Computed values

* PdTe₂ (palladium ditelluride), (10-10)-oriented film, about 10 Å thick, with Se for the outermost Te: DFT-PBEsol N(E) within ~0.2 eV of EF 0.399 states/eV per atom
* LiNb₂O₅(010) slab (space group Pmmn), 12.1 Å film: DFT-PBE N(E) within ~0.2 eV of EF 0.222 states/eV per atom
* HfN (hafnium nitride) (space group P6₃/mmc), (10-10) face, 10.9 Å film: DFT-PBEsol N(E) within ~0.2 eV of EF 0.388 states/eV per atom
* Ni2Cu3, (001) film, about 12 Å thick ({110} on the underlying cubic axes), with Au for the outermost Cu: DFT-PBEsol (remark: doubtful) N(E) within ~0.2 eV of EF 0.872 states/eV per atom
* TiGeSi, (010)-oriented film, about 9 Å thick (on the ordered crystal's own axes), with Pd for the outermost Ge: DFT-PBEsol N(E) within ~0.2 eV of EF 0.696 states/eV per atom
* FeB-type zirconium monosilicide(100) slab, 3.5 Å film: DFT (LDA) N(E) within ~0.2 eV of EF 0.937 states/eV per atom
* 1T-titanium ditelluride, 2D form, 4 layers: PBE+D3(BJ) N(E) within ~0.2 eV of EF 0.486 states/eV per atom
* Mg₂Zn(101) slab (space group I4/mmm), 6.2 Å film: DFT-PBE (remark: doubtful) N(E) within ~0.2 eV of EF 0.379 states/eV per atom
* D03 TaW₃: DFT-PBE N(E) within ~0.2 eV of EF 0.389 states/eV per atom, Fermi velocity averaged over the Fermi surface 7.671 10⁵ m/s
* AgAuPdSn (space group Pmn21): AM05 N(E) within ~0.2 eV of EF 0.397 states/eV per atom
* TaW₂C₃ (space group P-6m2): DFT-PBE N(E) within ~0.2 eV of EF 0.345 states/eV per atom
* Hf₅CN₄(110) slab (space group I4/m), 5.1 Å film: DFT-PBE N(E) within ~0.2 eV of EF 0.283 states/eV per atom
* HfZrTiSe₆ (space group P312), 2D form, 1 layer: DFT (LDA) N(E) within ~0.2 eV of EF 0.144 states/eV per atom
* Zr (zirconium), (111)-oriented film, about 10 Å thick: WC N(E) within ~0.2 eV of EF 1.572 states/eV per atom
* covellite CuS (space group P63/mmc), (0001) surface, 22.0 Å film: DFT-PBE N(E) within ~0.2 eV of EF 0.260 states/eV per atom
* Mn₃Ge(111) slab (space group Pm-3m), 4.1 Å film: DFT-PBEsol N(E) within ~0.2 eV of EF 1.007 states/eV per atom, spin polarization around the Fermi energy 30.00 %, highest spin moment of any atom 0.864 μB
* cubic scandium nitride(110) slab, 4.7 Å film: RPBE N(E) within ~0.2 eV of EF 0.260 states/eV per atom
* W₃Mo₂Si₁₀(010) slab (space group Fmmm), 7.8 Å film: DFT-PBEsol (remark: doubtful) N(E) within ~0.2 eV of EF 0.591 states/eV per atom
* Pt₂GeSi(100) slab (space group Pmn2₁), 5.4 Å film: DFT (LDA) N(E) within ~0.2 eV of EF 0.474 states/eV per atom
* NiAs-type SnCu(10-10) slab, 3.5 Å film: DFT (LDA) N(E) within ~0.2 eV of EF 0.509 states/eV per atom
* Hg (mercury), (101)-oriented film, about 12 Å thick, with Zn for the outermost Hg: DFT-PBE N(E) within ~0.2 eV of EF 0.244 states/eV per atom
* ZrTaC₂(110) slab (space group P4/mmm), 4.6 Å film: DFT-PBE N(E) within ~0.2 eV of EF 0.310 states/eV per atom
* VSe₂ (vanadium diselenide) (space group P-3m1), 2D form, 3 layers: PBE+D3(BJ) (remark: not the ground state) N(E) within ~0.2 eV of EF 0.652 states/eV per atom, spin polarization around the Fermi energy -4.24 %, highest spin moment of any atom 0.431 μB
* MnCoAl2 (space group P4/mmm): DFT-PBE N(E) within ~0.2 eV of EF 0.426 states/eV per atom, Fermi velocity averaged over the Fermi surface 4.012 10⁵ m/s, spin polarization around the Fermi energy -0.46 %, highest spin moment of any atom 2.388 μB